First-principles data

| Compound | Space group | Case | Functional | Remark | Result |
|---|---|---|---|---|---|
| Cs2SrSn2S4 (110) | C2/m, monoclinic | thickness t = 7.9 Å | HISS+SOC | - | ionization potential 4.45 eV |
| In7P5Sb2 | R3m, rhombohedral | - | r²SCAN | - | lattice constant a 4.303 Å; lattice constant c 74.13 Å |
| Ta5Cu4Ge4 (101) | I4/m, tetragonal | thickness t = 3.4 Å | HSE06 | - | work function 4.26 eV |
| Ca4GaP | P4/mmm, tetragonal | substitutional aluminum impurity at the gallium site, dopant: Al, 25% | mBEEF | - | density of states within about 0.4 eV of the Fermi level 0.379 states/eV per atom |
| B2 PdIn | - | substitutional iron impurity at the palladium site, dopant: Fe, 6.25% | mTASK | - | density of states within about 0.4 eV of the Fermi level 0.308 states/eV per atom; spin polarisation near the Fermi level -4.66 %; largest spin moment on one atom 3.000 μB |
| Sr4GaBi (001) | C2/c, monoclinic | thickness t = 12.3 Å | HSE06 | - | computed band gap 0.18 eV |
| RbNa2TaSe4 | I-42m | (100) surface, 3.8 Å film | r2SCAN+D3(BJ) | - | ionization potential 5.74 eV |
| hexagonal GaTe | P63/mmc, hexagonal | substitutional tin impurity at the tellurium site, 1 out of 16 | r2SCAN+rVV10 | doubtful: it includes the strain energy of another functional's geometry | substitution energy 2.06 eV |
| Li2PbF6 | P-31m | (11-20) surface, 10.1 Å film | PBEsol | - | computed band gap 0.64 eV |
| Ti4Nb3 (110) | I4/mmm, tetragonal | thickness t = 9.2 Å | HSE06 | - | density of states within about 0.2 eV of the Fermi level 1.106 states/eV per atom |
| Sr2Ca2Mg (110) | I4/mmm, tetragonal | thickness t = 11.7 Å | HSE06 | - | density of states within about 0.2 eV of the Fermi level 0.837 states/eV per atom |
| BaCaZn (110) | P4/nmm, tetragonal | thickness t = 8.1 Å | BEEF-vdW | doubtful: it includes the strain energy of another functional's geometry | surface energy 0.44 J/m² |
| Sr5N2S2 | C2/m | - | HISS | - | computed band gap 2.08 eV |
| Ti3In | I4/mmm | (100) surface, 4.0 Å film | vdW-DF3-opt2 | doubtful: it includes the strain energy of another functional's geometry | surface energy 1.78 J/m² |
| Bi2SSeI2 | Pm, monoclinic | two-dimensional structure, 2-layer | HSE06+D3 | doubtful | electron affinity 4.35 eV |
| Ta4IrCo | P4/mcc, tetragonal | - | PET-OMat-S (machine-learned potential) | - | elastic constant C44 71.21 GPa; Poisson's ratio (Hill average) 0.357; longitudinal speed of sound in a polycrystal 4.416 km/s; transverse speed of sound in a polycrystal 2.081 km/s; elastic Debye temperature 273.2 K |
| Nb2WMo8 | C2/m | - | r²SCAN | - | lattice constant a 16.23 Å; lattice constant b 3.169 Å; lattice constant c 7.113 Å; density 10.70 g/cm³; mean distance to the nearest neighbour 2.718 Å; β of the conventional cell 105.3 ° |
| PdNiGe | P4/nmm, tetragonal | substitutional cadmium impurity at the nickel site, 1 out of 8 | r²SCAN | - | lattice constant a 3.667 Å; lattice constant c 6.257 Å; mean distance from the doped site to its 8 nearest neighbours 2.619 Å; change in volume per atom 3.913 % |
| Mn2IrN | P-6m2, hexagonal | - | MACE-MPA-0 (machine-learned potential) | - | energy of formation -0.30 eV per atom |
| Sr2FeNbO6 (010) | P21/c, monoclinic | thickness t = 8.3 Å | HSE06 | not the ground state | surface energy 1.16 J/m² |
| YSc2Zn | P4/mmm, tetragonal | neutral zinc vacancy, 32-atom host supercell | PBEsol | - | density of states within about 0.4 eV of the Fermi level 1.346 states/eV per atom |
| LaPt2Ge | Pnma | (110) surface, 7.7 Å film | vdW-DF3-opt2 | - | density of states within about 0.2 eV of the Fermi level 0.495 states/eV per atom |
| LiSrAs (010) | Pnma, orthorhombic | thickness t = 6.7 Å | r2SCAN+rVV10 | - | electron affinity 2.03 eV |
| RuNi4Ag3 | P1, triclinic | - | PBEsol | - | volume 13.1 Å³ per atom |